DFT results

At the DFT-r2SCAN level, rhombohedral Zr2Cu3F17 (space group No. 166) shows a formation energy per atom of -2.7 eV/atom.

According to r2SCAN+U, monoclinic CoMgY2O6 (space group No. 14) has a formation energy per atom of -2.9 eV/atom.

According to DFT-r2SCAN, monoclinic HgCu3F8 (space group No. 12) has a formation energy per atom of -1.7 eV/atom.

According to DFT-r2SCAN, NiBe9 (space group R3m) (no spin) has a formation energy per atom of 0.0 eV/atom.

At the DFT-r2SCAN level, Hf3InB (space group Pm-3m) shows a formation energy per atom of -0.4 eV/atom.

At the DFT-r2SCAN level, orthorhombic Au2Li7As3 (space group No. 44) (without spin polarization) shows a formation energy per atom of -0.6 eV/atom.

At the DFT-r2SCAN level, orthorhombic CoP (without spin polarization) shows a formation energy per atom of -0.5 eV/atom. Experiment gives CoP (orthorhombic, Pnma) a formation enthalpy of -30 kcal/mol (298 K).

According to DFT-PBEsol, Th3P4-type La3S4 has a formation energy per atom of -2.2 eV/atom. In experiments on La3S4 (I-43d), the formation enthalpy is -401 kcal/mol (298 K).

According to r2SCAN+U, NiMoO4 (space group I41md) has a formation energy per atom of -1.7 eV/atom. In the lab, NiMoO4 (C2/m) shows a formation enthalpy of -251.3 kcal/mol (298 K).

At the r2SCAN+U level, rhombohedral Fe15DyO24 (space group No. 160) shows a formation energy per atom of -1.8 eV/atom.

At the DFT-r2SCAN level, tetragonal NbAlBe2N4 (space group No. 82) shows a formation energy per atom of -1.2 eV/atom.

At the r2SCAN+rVV10 level, trigonal PdCs2F6 (space group No. 164) shows a formation energy per atom of -2.4 eV/atom.

At the DFT-r2SCAN level, orthorhombic PtRhAs (space group No. 62) shows a formation energy per atom of -0.3 eV/atom.

According to r2SCAN+U, hexagonal TcMnBa2O6 (space group No. 187) has a formation energy per atom of -2.5 eV/atom.

According to r2SCAN+rVV10, cubic PdTl2Br6 (space group No. 225) has a formation energy per atom of -0.7 eV/atom.

At the DFT-r2SCAN level, orthorhombic LiBC3 (space group No. 25) shows a formation energy per atom of -0.2 eV/atom.

According to r2SCAN+rVV10, trigonal SnNi2F6 (space group No. 162) has a formation energy per atom of -2.3 eV/atom.

According to DFT-r2SCAN, MnCo2Ga2 (space group P-3m1) has a formation energy per atom of -0.1 eV/atom.

According to DFT-r2SCAN, cubic Cu4La3SrO12 (space group No. 204) has a formation energy per atom of -2.1 eV/atom.

At the r2SCAN+rVV10 level, Be2(BO3)(OH) (space group Pbca) shows a formation energy per atom of -2.6 eV/atom.

At the r2SCANh level, tetragonal In2Ba3O5Cl2 (space group No. 139) shows a formation energy per atom of -2.5 eV/atom.

At the DFT-r2SCAN level, rhombohedral ZrLi2TeO6 (space group No. 146) shows a formation energy per atom of -2.3 eV/atom.

At the DFT-r2SCAN level, hexagonal Nb2C2H (space group No. 194) shows a formation energy per atom of -0.3 eV/atom.

At the HSEsol level, monoclinic AlCd2LiS4 (space group No. 6) shows a formation energy per atom of -1.0 eV/atom.

At the DFT-PBEsol level, rhombohedral Mn2Ba2RaO8 (space group No. 166) shows a formation energy per atom of -2.4 eV/atom.

At the r2SCAN+rVV10 level, CsSi2O3N (space group Imma) shows a formation energy per atom of -2.5 eV/atom.

At the DFT-r2SCAN level, hexagonal Nb6TlTe3S5 (space group No. 174) shows a formation energy per atom of -0.9 eV/atom.

At the DFT-r2SCAN level, tetragonal OsLiIF5 (space group No. 85) shows a formation energy per atom of -2.0 eV/atom.

At the DFT-r2SCAN level, monoclinic Sr2GeS4 (space group No. 11) shows a formation energy per atom of -1.6 eV/atom.

According to DFT-r2SCAN, tetragonal Fe5As4 (space group No. 99) has a formation energy per atom of 0.0 eV/atom.

At the r2SCAN+rVV10 level, monoclinic PtBa4N2 (space group No. 10) shows a formation energy per atom of -0.7 eV/atom.

At the DFT-r2SCAN level, hexagonal Al3CdZr3 (space group No. 187) (without spin polarization) shows a formation energy per atom of -0.3 eV/atom.